Sn on Ga's site near the interface of amorphous SiO<sub>2</sub> on amorphous InGaZnO<sub>4</sub> (model 2), 6.3 Å into the amorphous InGaZnO4 from interface 1 by HISS (remark: one site in one model; shallow levels aren't counted) -> stable charge across the gap of amorphous InGaZnO4 1 e